CaScAu4, slab cut parallel to the (110) plane, about 10 Å thick by HISS -> work function 3.66 eV
HfPt2, slab cut parallel to the (101) plane, about 13 Å thick ({301} on the underlying tetragonal axes), with Cu for the outermost Pt by r2SCAN -> work function 4.28 eV
Au7Ag5 in C2/m, (010) surface, 8.6 Å film by LDA -> work function 4.87 eV
trigonal RuRhCoAl3(11-20) slab in P3m1, 6.2 Å film by HSE06 -> work function 4.70 eV
CoSn4 in I41/acd, (110) surface, 4.3 Å film by HSE06 -> work function 4.45 eV
rhombohedral Mg3Hf2(11-20) slab in R-3m, 9.5 Å film by MS0 -> work function 3.37 eV
trigonal Mg7In2(0001) slab in P-31m, 7.8 Å film by r2SCAN -> work function 3.88 eV
Mo3Zn2N in P4132, (001) surface, 10.1 Å film by vdW-DF-C09 -> work function 4.11 eV